Calculated properties

a-Si2N2O with mixed termination (1.7 NH2 + 3.4 OH + 3.4 NH per nm²), reaction O-H* + MoOCl4 → O-MoCl4(OH)*, 1.18 nm² cell / rev-vdW-DF2//r2SCAN+rVV10 (remark: not checked against measurements; its edge-sharing tetrahedra may be unusually reactive; one patch of a glass that a learned potential made; the product is barely a minimum; the slab has a lower form) / reaction energy from the separated reactants to the adsorbed products: -0.35 eV
clean W(110), reaction SiMe2(nBu)(NMe2) → C8H20NSi* + H* (by C-H scission; SiMe2(nBu)(NMe2) = butyl(dimethylamino)dimethylsilane), 1.13 nm² cell / optB88-vdW//r2SCAN+rVV10 (remark: not checked against measurements) / reaction energy with the products still adsorbed and the surface annealed, referenced to the separated reactants: -2.37 eV
β-Si3N4(0001) with 6.0 OH and 6.0 NH per nm², reaction N-H* + hexyne → N-(hexyne·H)* (hexyne = 3-hexyne), 1.50 nm² cell / r2SCAN+rVV10 (remark: not checked against measurements; the slab has a lower form) / reaction energy from the separated reactants to the adsorbed products: -0.41 eV
reaction TiCpCl2* + AlH(CH3)2Cl* → TiHCpCl2* + Al(CH3)2Cl* on Al-terminated Al3Ti(110) / r2SCAN+rVV10//rev-vdW-DF2 (remark: this method puts whole depositions too far uphill; may include the slab's own magnetism; an adsorbate has partly split) / ΔrE for separately adsorbed species: 0.20 eV